MoTe2 (space group No. 11) (-1% strain applied along the [010] axis) was studied in DFT (LDA), where its computed bandgap energy equals 0.00 eV. Measurements on MoTe2 (1T', P21/m) find an optical gap of 0.06 eV (monolayer, mechanically exfoliated, approximate, FTIR absorption).

PbGe7 (space group No. 156) (+2% strain applied along the [0001] axis) was studied in DFT-PBE, where its computed bandgap energy equals 0.00 eV.